Q: What does r²SCAN give for interstitial Co in wurtzite AlN [P63mc] (remark: a lower state may be missing)?
A: The unpaired electrons (charge +3) is 0.0, the unpaired electrons (charge +1) is 2, the unpaired electrons (charge 0) is 1, the unpaired electrons (charge -1) is 0.0, the local moment on the Co atom (charge +1, in its PAW sphere) is 1.74 μB and the local moment on the Co atom (charge 0, in its PAW sphere) is 0.91 μB.

Task: estimate the r²SCAN result for Zn on Zr's site in HfZrO4 [Cmmm].
Answer: unpaired electrons (charge +3) 1, unpaired electrons (charge +2) 0.0, unpaired electrons (charge -1) 1, unpaired electrons (charge -2) 0.0 and local moment on the Zn atom (charge +3, in its PAW sphere) 0.01 μB

Q: What does r²SCAN+rVV10 give for Ni at the W position in 2H-tungsten disulphide (remark: a lower state may be missing)?
A: The unpaired electrons (charge -1) is 1 and the local moment on the Ni atom (charge -1, in its PAW sphere) is 0.08 μB.

Task: estimate the r²SCAN result for Mn on Si's site in GeSi3 [P-4m2] (an ordered alloy, on the 2g site with 2 Si + 2 Ge neighbours at a mean 2.38 Å).
Answer: unpaired electrons (charge +1) 2, unpaired electrons (charge 0) 3, unpaired electrons (charge -1) 4, local moment on the Mn atom (charge +1, in its PAW sphere) 3.34 μB, local moment on the Mn atom (charge 0, in its PAW sphere) 3.53 μB and local moment on the Mn atom (charge -1, in its PAW sphere) 3.75 μB

Task: estimate the r²SCAN+rVV10 result for an interstitial O atom in wurtzite cadmium sulphide (remark: the spin is unsure; a lower state may be missing).
Answer: unpaired electrons (charge +1) 1, unpaired electrons (charge 0) 0.0, unpaired electrons (charge -2) 0.0 and local moment on the O atom (charge +1, in its PAW sphere) 0.24 μB

Q: What does r²SCAN give for Si at the Nb position in B-niobium(V) oxide [C2/c, monoclinic] (remark: the spin is unsure)?
A: The unpaired electrons (charge +3) is 2, the unpaired electrons (charge -1) is 0.0 and the local moment on the Si atom (charge +3, in its PAW sphere) is 0.00 μB.

Q: What does r²SCAN+rVV10 give for Na at the B position in h-boron nitride (remark: the spin is unsure)?
A: The unpaired electrons (charge 0) is 2, the unpaired electrons (charge -1) is 1, the unpaired electrons (charge -2) is 0.0, the local moment on the Na atom (charge 0, in its PAW sphere) is 0.00 μB and the local moment on the Na atom (charge -1, in its PAW sphere) is 0.00 μB.

Q: What does r²SCAN give for Ga at the Si position in hafnon (hafnium orthosilicate)?
A: The unpaired electrons (charge 0) is 1, the unpaired electrons (charge -1) is 0.0 and the unpaired electrons (charge -3) is 0.0.